Task: estimate the r2SCAN+rVV10 result for As3Ge2Sn in C2/m.
Answer: ⟨ω_ph⟩ 164 cm^-1, Debye temperature from the first moment of the phonon density of states 315 K, width of the widest forbidden frequency range between phonon bands 12 cm^-1, E_ZPE 30.6 meV atom⁻¹ and heat capacity per unit mass at constant volume and 298 K 0.288 J/(g K)

Task: estimate the r2SCAN result for CuOSbSe2Sr in P21/m.
Answer: Sr-projected mean phonon frequency 120 cm^-1, Cu-projected mean phonon frequency 99 cm^-1, Sb-projected mean phonon frequency 116 cm^-1, O-projected mean phonon frequency 388 cm^-1 and Se-projected mean phonon frequency 128 cm^-1

Q: What does r2SCAN+U give for MnNb4O12 in P1?
A: The Mn-projected mean phonon frequency is 338 cm^-1, the Nb-projected mean phonon frequency is 240 cm^-1 and the O-projected mean phonon frequency is 442 cm^-1.

Q: What does r2SCAN give for Ba3NbF10 in Cmcm?
A: The Ba-projected mean phonon frequency is 104 cm^-1, the Nb-projected mean phonon frequency is 261 cm^-1 and the F-projected mean phonon frequency is 274 cm^-1.

Task: estimate the r2SCAN result for BIn2O12P3 in P63/m.
Answer: In-projected mean phonon frequency 170 cm^-1, B-projected mean phonon frequency 927 cm^-1, P-projected mean phonon frequency 650 cm^-1 and O-projected mean phonon frequency 530 cm^-1

Q: What does r2SCAN give for yttrium formate in R3m?
A: The Y-projected mean phonon frequency is 174 cm^-1, the H-projected mean phonon frequency is 1682 cm^-1, the C-projected mean phonon frequency is 920 cm^-1 and the O-projected mean phonon frequency is 495 cm^-1.

Task: estimate the r2SCAN result for NdPd3S4 in Pm-3n.
Answer: Nd-projected mean phonon frequency 91 cm^-1, Pd-projected mean phonon frequency 130 cm^-1 and S-projected mean phonon frequency 271 cm^-1

Task: estimate the r2SCAN+rVV10 result for As2K2Pt in Cmcm.
Answer: K-projected mean phonon frequency 109 cm^-1, Pt-projected mean phonon frequency 87 cm^-1 and As-projected mean phonon frequency 149 cm^-1